Crystal, Space group, Case, Method, Average DOS within approximately ±0.2 eV of the Fermi level [states/eV per atom]
SrPtGe3, I4mm, "(100) surface, 9.0 Å film", PBEsol, 0.366